DFT results

| compound | symmetry | method | result |
|---|---|---|---|
| AgLiBr2 | P-4m2 | r2SCAN+rVV10 | mean Li Bader volume 3.8 Å3; mean Ag Bader volume 24.8 Å3; mean Br Bader volume 39.5 Å3 |
| BiMg2Sc | P4/mmm | r2SCAN | d_NN(Mg–Mg) 3.13 Å; distance between the nearest scandium and bismuth atoms 3.13 Å |